Calculated properties

F₂ adsorbed at the a-Al₂O₃ surface with an F density of 7.2 per nm² (coverage 0.90 per nm², intact) was studied in RPBE-D3//r2SCAN+rVV10 (remark: not checked against measurements; one small patch, and a learned potential made the glass; the surface is metastable, as it has a lower form; at best metastable, as a reacted form is lower in r2SCAN+rVV10), where its ΔE_ads (negative means binding) equals -0.19 eV. PH3 adsorbed on dried amorphous SiO2, with strained, exposed Si and 1.4 free OH per nm² (coverage 0.69 per nm², intact) was studied in r2SCAN+rVV10 (remark: this method missed its lab check; one small patch, and a learned potential made the glass; the surface is metastable, as it has a lower form), where its ΔE_ads (negative means binding) equals -0.65 eV. acetone adsorbed on Si(100)-(2×1), with one H on each dimer atom (coverage 0.85 per nm², intact) was studied in RPBE-D3//r2SCAN+rVV10 (remark: not checked against measurements; at best metastable, as a reacted form is lower in r2SCAN+rVV10), where its ΔE_ads (negative means binding) equals -0.27 eV. Within rev-vdW-DF2, CH₃CH(CH₃)CHC(CH₃)CH₃ adsorbed on the Ru(101̄5) surface (remark: this method missed its lab check) is found to have a binding energy to the surface (negative if bound) of -1.97 eV and a reaction energy of formation from gaseous CH₄ and gaseous H₂ of 3.10 eV. NiCp2 adsorbed on fluorinated monoclinic HfO2(-111), with 18.3 F per nm² (coverage 0.76 per nm², intact) was studied in r2SCAN+rVV10 (remark: not checked against measurements; the surface is metastable, as it has a lower form; a bond of the surface opens), where its ΔE_ads (negative means binding) equals -0.71 eV.